Calculated properties

tetragonal O1 Sc6 Y2 in I4/mmm, No. 139 / DFT-r2SCAN / closest Sc–O contact distance: 2.23 Å / closest Y–Sc contact distance: 3.29 Å
monoclinic Ge2 Ni3 Sr1 in C2/m, No. 12 / DFT-r2SCAN / ρ × λ (worst axis): 30.8 ×10⁻¹⁶ Ω m²
rhombohedral Br1 Y1 in R-3m, No. 166 / r2SCAN+rVV10 shifted to the HSE06 gap / n_o(589 nm): 3.23 / refractive index along the c axis at 589 nm: 4.77
hexagonal Au1 Bi2 Sc6 in P-62m, No. 189 / DFT-r2SCAN / avg. Bader charge (Sc): 1.30 e / avg. Bader charge (Au): -3.40 e / avg. Bader charge (Bi): -2.21 e
CuC2N8·H2O in C2/c / DFT-r2SCAN / oxygen electric field gradient (V_zz): -13.5 ×10²¹ V/m² / O quadrupolar asymmetry parameter η_Q: 0.84 / magnitude of e²qQ/h at the O site: 8.38 MHz / highest zero-field quadrupole resonance frequency of the O nuclei: 2.28 MHz / hydrogen electric field gradient (V_zz): 3.91 ×10²¹ V/m² / H quadrupolar asymmetry parameter η_Q: 0.10
orthorhombic Al1 Ga2 Mg3 in Ibam, No. 72 / DFT-r2SCAN (remark: metallic, and in good metals electrons carry most of the heat) / K/μ: 1.80 / compressional wave velocity: 5.35 km s⁻¹ / transverse acoustic velocity: 3.02 km s⁻¹ / average acoustic velocity: 3.36 km s⁻¹ / characteristic Debye temperature Θ: 371 K / κ_L,min: 0.87 W/m-K
orthorhombic In1 N4 Ta1 Zn2 in Pmn2₁, No. 31 / DFT-r2SCAN / m*_DOS (electrons): 0.55 mₑ / effective density of states in the conduction band at room temperature: 1e+19 cm^-3 / E_CB2 − E_CB1: 1.46 eV / effective mass of holes: 1.5 mₑ / hole DOS effective mass: 1.4 mₑ / hole effective density of states (Nv) at room temperature: 4.3e+19 cm^-3
hexagonal Ba1 Pt1 S3 in P6₃/mmc, No. 194 / DFT-r2SCAN / mean Ba Bader volume: 27.6 Å3 / mean Pt Bader volume: 15.5 Å3 / mean S Bader volume: 25.3 Å3